When unstrained GaP (F-43m) is measured, the electron mass is 0.35 m_e (298 K). Within DFT (r2SCAN), zinc-blende GaP (space group F-43m) (+1% uniaxial strain along [110]) is found to have an electron effective mass of 0.31 m_0.